With GGA-PBEsol, we obtain for LiSc3O3N (Pm-3m) a net magnetization of 0.0 μB/atom.
With r²SCAN, we obtain for Sr5Ca4MgTe10 (R-3m) a net magnetization of 0.0 μB/atom.
Calculations on Al2TeO6 (P-31m) with r²SCAN yield a net magnetization of 0.0 μB/atom.
With r²SCAN, we obtain for SrErNiH5 (P21/m) (remark: 4f moments left out) a net magnetization of 0.0 μB/atom.
Calculations on V2SiO4 (Pnma) with r2SCAN+U (remark: the magnetic order is undecided) yield a net magnetization of 0.0 μB/atom.
Calculations on Si15As11 (P2/m) with r²SCAN yield a net magnetization of 0.0 μB/atom.
Calculations on Pt2TiO6 (Pnnm) with r²SCAN yield a net magnetization of 0.0 μB/atom.
Calculations on elemental lead (P63/mmc) with r²SCAN yield a net magnetization of 0.0 μB/atom.
Calculations on RbTlO2 (I-42d) with r²SCAN yield a net magnetization of 0.0 μB/atom.
With r²SCAN, we obtain for Si7C (P-43m) a net magnetization of 0.0 μB/atom.
Calculations on MgIn (I41/a) with r²SCAN yield a net magnetization of 0.0 μB/atom.
Calculations on AgNbO3 (R3c) with r2SCAN+rVV10 yield a net magnetization of 0.0 μB/atom.